Simulation summary

- rhombohedral BaCrF6 (barium chromium fluoride) (space group R-3m), spins alternating (10-11) planes: GGA-PBEsol largest spin moment on one atom 1.895 μB, energy relative to the ferromagnetic start 11.95 meV per Cr atom
- monoclinic CdCuZn2O4 (cadmium copper zinc oxide) (space group P2/m): r²SCAN density of states within about 0.2 eV of the Fermi level 0.413 states/eV per atom
- orthorhombic BiCuHf2N4 (bismuth copper hafnium nitride) (space group Cmcm): PET-OMat-S (machine-learned potential) energy of formation -0.71 eV/atom
- monoclinic iron(III) niobate (space group P2/c), -2% biaxial strain in the (001) plane: HSE calculated band gap 3.06 eV; vs experiment: unstrained FeNbO4 (monoclinic, P2/c): optical gap = 2.04 eV (powder, diffuse reflectance)